{"compound": "Cu2AgInTiSe4", "space_group": "P-42m", "method": "DFT (LDA)", "electron band mass [m0]": 0.64}
{"compound": "tetragonal Rb2MgSnTe4", "space_group": "I-42m, #121", "method": "SCAN", "electron band mass [m0]": 0.44}
{"compound": "monoclinic Ga4Al2AsSb5", "space_group": "C2, #5", "method": "DFT-r2SCAN", "remark": "doubtful", "electron band mass [m0]": 0.06}
{"compound": "monoclinic CoSeBr", "space_group": "C2/m, #12", "method": "r2SCAN+rVV10", "remark": "doubtful", "electron band mass [m0]": 0.58}
{"compound": "AlSb", "space_group": "P42/mnm", "observed": "AlSb (F-43m): electron mass = 0.39 m_e (300 K)", "method": "LAK", "electron band mass [m0]": 0.23}
{"compound": "monoclinic Hf2TeS3Cl4", "space_group": "Cm, #8", "method": "rev-vdW-DF2", "remark": "doubtful", "electron band mass [m0]": 0.78}
{"compound": "monoclinic K2Cd2F2Br3Cl", "space_group": "Pm, #6", "method": "PBEsol+D3", "electron band mass [m0]": 0.44}
{"compound": "orthorhombic Ga2Al3As3Sb2", "space_group": "Imm2, #44", "method": "DFT (LDA)", "electron band mass [m0]": 0.06}
{"compound": "rhombohedral Sn2PtSe6", "space_group": "R-3, #148", "method": "r2SCAN+rVV10", "remark": "doubtful: two programs disagree under rev-vdW-DF2", "electron band mass [m0]": 0.73}
{"compound": "monoclinic Cd2Si2Sb3As", "space_group": "C2, #5", "method": "HSE12", "electron band mass [m0]": 0.08}
{"compound": "Mg3Pb4Se7", "space_group": "C2/m", "method": "HSE12", "electron band mass [m0]": 0.23}
{"compound": "LiSb3O4Cl2", "space_group": "Amm2", "method": "PBEsol+D3", "electron band mass [m0]": 0.53}
{"compound": "hexagonal TeAsCl", "space_group": "P63mc, #186", "system": "sheet, 2 layers", "method": "r2SCAN+D3(BJ)", "electron band mass [m0]": 0.21}
{"compound": "ZrTeHI", "space_group": "R3m", "method": "HISS", "electron band mass [m0]": 0.63}
{"compound": "tetragonal Y2CdZnAs2O2", "space_group": "P-4m2, #115", "method": "DFT (LDA)", "electron band mass [m0]": 0.14}
{"compound": "orthorhombic K2HfH2F4", "space_group": "Amm2, #38", "method": "DFT-HSE06", "electron band mass [m0]": 0.92}